Simulation summary

[LDA] CaTiH₆ (R3̄, #148): enthalpy of formation = -0.1 eV per atom
[rSCAN] Ti₃Fe₂Pd (P4/mmm, #123): enthalpy of formation = -0.3 eV per atom
[LDA] Cd₂Hg₃S₂Se₃ (Cm, #8) (remark: doubtful: it includes the strain energy of another functional's geometry): enthalpy of formation = -0.4 eV per atom
[RPA@r²SCAN] LaH₂I (R3̄m, #166): enthalpy of formation = -1.1 eV per atom
[MACE-MPA-0 (machine-learned potential)] Mg6Rh8ZnCd (Cmmm): enthalpy of formation = -0.4 eV per atom
[OFR2] Zr3PbO (Cmcm): enthalpy of formation = -1.2 eV per atom
[MACE-MPA-0 (machine-learned potential)] TaNi₂Al₅ (I4/mmm, #139): enthalpy of formation = -0.5 eV per atom
[SOGGA] GaB₂NP₂ (P3m1, #156): enthalpy of formation = -0.5 eV per atom
[HSE06] Ca₃Al₃Sn₂VO₁₄ (P321, #150): enthalpy of formation = -2.6 eV per atom
[WC] Cs₂CuNiCl₆ (P3̄m1, #164) (remark: doubtful: it includes the strain energy of another functional's geometry): enthalpy of formation = -1.2 eV per atom
[rev-vdW-DF2] WZrS₄ (Cmm2, #35): enthalpy of formation = -1.1 eV per atom
[r²SCAN+rVV10+SOC] Mo₆SnSi (P4/mmm, #123): enthalpy of formation = 0.1 eV per atom
[LDA] SrPbCl6 (R-3m) (remark: doubtful: it includes the strain energy of another functional's geometry): enthalpy of formation = -1.4 eV per atom
[MS-PBEl] Mn₂HfWO₈ (Cmmm, #65): enthalpy of formation = -2.2 eV per atom
[r²SCAN] Ag₂AlTlS₄ (I4̄, #82): enthalpy of formation = -0.6 eV per atom
[RPA@r²SCAN] Si₂Ge (P6₃/mmc, #194): enthalpy of formation = 0.7 eV per atom